Simulation summary

Compound, Space group, System, Functional, Mo–S nearest-neighbour bond length for charge +2 [Å], Displacement of Mo from the lattice site in charge state +2 [Å], Mo–S nearest-neighbour bond length for charge +1 [Å], Displacement of Mo from the lattice site in charge state +1 [Å], Mo–S nearest-neighbour bond length for charge 0 [Å], Displacement of Mo from the lattice site in charge state 0 [Å]
ordered ZnSe0.25S0.75, #215, "point defect Mo_Zn, an ordered alloy", r2SCAN meta-GGA, 2.34, 0.03, 2.39, 0.19, 2.43, 0.28